* α-cristobalite SiO2(101), θ(F) = 4.9 nm⁻², ligand transfer F* + Si(CH3)3(OCH3) → OCH3* + SiF(CH3)3, which hands OCH3 to a top Si atom (originally bonded to 3 O and 1 F), surface unit cell of 1.63 nm²: RPBE//r²SCAN+rVV10 (remark: r2SCAN+rVV10 missed its lab check on barriers; a higher saddle may lie on the way) energy barrier from the adsorbed state 1.66 eV, energy of the TS referenced to the separated reactants 1.98 eV, E_TS − E_products(ads) 1.95 eV, highest overall barrier between any state and a later state, with the desorption step counted 1.98 eV